Simulation summary

crystal, space group, system, functional, remark, result
SnGe₃O₄, #6, -, HSE06, -, theoretical band gap 1.35 eV
LiBaAs, #187, -, GGA-PBEsol, -, a-axis lattice constant 4.481 Å; c-axis length 4.517 Å; D_calc 4.635 g cm⁻³; mean nearest-neighbour distance 2.869 Å
CaAg₃Si₂, #65, on the lattice of CaAg3Ga2, r²SCAN, -, density of electronic states g(E) within roughly 0.2 eV on either side of the Fermi level 0.315 states/eV per atom; directionally averaged bare plasma frequency 5.781 eV; ρ × λ (directional average) 13.74 10⁻¹⁶ Ω m²
AgIn, #2, -, PBEsol+D3(BJ), doubtful: it relaxed to a cell whose proportions differ from the given one's by over 8%, density of electronic states g(E) within roughly 0.2 eV on either side of the Fermi level 0.260 states/eV per atom; Fermi-surface average of vF 9.284 10⁵ m/s